{"formula": "melt-quenched amorphous N₀.₅₇₁₄Si₀.₄₂₈₆", "case": "substitutional Os impurity at the Si site (OsSi)", "xc": "HSE06", "remark": "this method failed its lab check in oxides; a learned potential made the glass", "std. dev. of the +1/0 charge transition level (above VBM, over sites) [eV]": 0.35, "std. dev. of the 0/-1 charge transition level (above VBM, over sites) [eV]": 0.62, "std. dev. of the -1/-2 charge transition level (above VBM, over sites) [eV]": 0.50, "std. dev. of the 0/-2 charge transition level (above VBM, over sites) [eV]": 0.50}
{"formula": "Ca2CoIr2", "sg": "Immm", "xc": "r2SCAN", "(V_xx − V_yy)/V_zz at the Co site": 0.77}
{"formula": "B₃IrU", "sg": "P6₃/mmc, no. 194", "case": "Ir-193 Mossbauer data", "xc": "r2SCAN", "Ir quadrupole splitting [mm/s]": 0.66, "electric field gradient (EFG) V_zz at iridium nuclei [×10²¹ V/m²]": 4.28, "(V_xx − V_yy)/V_zz at the Ir site": 0.00}
{"formula": "V4Cr3Pt", "sg": "P4/mmm", "xc": "r2SCAN", "electric field gradient (EFG) V_zz at platinum nuclei [×10²¹ V/m²]": 5.09, "(V_xx − V_yy)/V_zz at the Pt site": 0.00}